Calculated properties

When C₆H₈Cu₂Mo₃N₆O₁₀ [P-1] is calculated with r2SCAN+rVV10, the electron effective mass m_e* at 5° to [011] is 29 m_e. When ordered Hg₀.₅Zn₀.₅O [Pna2₁] is calculated with r²SCAN, the electron band mass is 0.31 m_e. When Al₃BaZn [I4mm] is calculated with r²SCAN, the ε″ (interband, 0.5 eV) is 47, the ε″ (interband, 0.75 eV) is 33, the ε″ (interband, 1 eV) is 22, the ε″ (interband, 1.25 eV) is 18, the ε″ (interband, 1.5 eV) is 19 and the ε″ (interband, 2 eV) is 27. When CuS₃ScSn [Cmcm] is calculated with r²SCAN, the hole effective mass along the b axis is 0.40 m_e, the hole effective mass along the a axis is 0.58 m_e and the hole eff. mass (c direction) is 1.6 m_e. When LaScSe₂ [R-3m] is calculated with r²SCAN, the hyperbolic bandwidth is 0.00 eV and the avg. Im ε_inter for λ from 800 to 2500 nm is 8.3. We ran r²SCAN on InSb₂Ti₆ [P-62m] and found that its N_3d(E_F) of Ti in states/(eV·Ti atom) is 0.67, its N_5s(E_F) of In in states/(eV·In atom) is 0.008, its N_5p(E_F) of In in states/(eV·In atom) is 0.032, its N_5s(E_F) of Sb in states/(eV·Sb atom) is 0.002 and its N_5p(E_F) of Sb in states/(eV·Sb atom) is 0.046. When CdF₆KRb₂ [P-1] is calculated with r²SCAN, the closest Cd–F contact distance is 2.11 Å, the closest K–F contact distance is 2.52 Å and the closest Rb–F contact distance is 2.84 Å. When As₂Pd₃Pt [Cmc2₁] is calculated with r²SCAN, the average volume per atom is 15.9 A^3/atom. When Ag₃Ga₂Sc₂ [Cmmm] is calculated with r²SCAN, the ε″ (interband, 0.5 eV) is 72, the ε″ (interband, 0.75 eV) is 33, the ε″ (interband, 1 eV) is 25, the ε″ (interband, 1.25 eV) is 22, the ε″ (interband, 1.5 eV) is 26 and the ε″ (interband, 2 eV) is 22. When BaSc₂Se₄ [Cmcm] is calculated with r2SCAN+rVV10, the ΔH_f is -2.10 eV/atom. When K2Mn3(SO4)3(OH)2·2H2O [Cmc21] is calculated with r2SCAN+U, the electric field gradient V_zz at K is 1.48 ×10²¹ V/m², the η_Q(K) is 0.54, the absolute value of the nuclear quadrupole coupling constant of potassium is 2.16 MHz and the max. NQR freq. (K) is 1.13 MHz. We ran r²SCAN on ScHfIrGa [P4mm] and found that its real permittivity ε′ at 633 nm is -1.3 and its imaginary part of the dielectric function at 633 nm is 20. When AtBiMgO₆ [P312] is calculated with r²SCAN, the closest At–O contact distance is 2.00 Å, the closest Mg–O contact distance is 2.08 Å and the closest Bi–O contact distance is 2.37 Å. When CuGeSbO5 [C2/c] is calculated with r²SCAN, the Sb 5s orbital occupancy per atom is 0.7, the DOS-weighted average of E − E_VBM over occupied Sb 5s states is -11.16 eV, the Sb 5p orbital occupancy per atom is 1.1, the DOS-weighted average of E − E_VBM over occupied Sb 5p states is -7.85 eV, the O 2p orbital occupancy per atom is 5.0 and the DOS-weighted average of E − E_VBM over occupied O 2p states is -5.53 eV. When As₂CeO₆Tl₂ [C2/m] is calculated with r2SCAN+rVV10, the Tl 6s orbital occupancy per atom is 1.8, the DOS-weighted average of E − E_VBM over occupied Tl 6s states is -3.91 eV, the Tl 6p orbital occupancy per atom is 0.7, the DOS-weighted average of E − E_VBM over occupied Tl 6p states is -3.40 eV, the Ce 5d orbital occupancy per atom is 1.4 and the DOS-weighted average of E − E_VBM over occupied Ce 5d states is -4.27 eV. We ran r2SCAN+rVV10 shifted to the HSE06 gap on Ag2Bi2NpS6 [C2/m] and found that its long-wavelength refractive index is 3.15, its ε_inf is 9.91, its real part of the complex refractive index at 589 nm is 3.66, its birefringence Δn at long wavelengths is 0.440, its birefringence value (Δn) at λ = 589 nm is 0.761 and its threshold energy for direct absorption of 1 per micrometer is 1.85 eV.